Calculated properties

RPBE run on B impurity diffusion in bulk bcc-Mo (remark: the same calculation in r2SCAN missed its lab check) finished: total activation energy for diffusion = 1.20 eV